Calculated properties

At the GGA-PBEsol level, CSi3 (space group #31) (ε_biax = -0.5% in the (100) plane) (remark: doubtful) shows a resistivity ρ at 300 K of 88.7 μΩ·cm.